First-principles data

* CoGeMo, thin (001)-oriented layer, about 14 Å thick (on the ordered crystal's own axes): r2SCAN theoretical bandgap 0.00 eV
* PtS4Y5 (I4/mmm, #139): HSE06 theoretical bandgap 0.00 eV